Simulation summary

| compound | symmetry | case | functional | crystal density [g/cm3] | ⟨ε_⊥⟩ [%] |
|---|---|---|---|---|---|
| Cd7Si | P4/mmm | +0.5% uniaxial strain along [001] | GGA-PBEsol | 8.244 | -0.151 |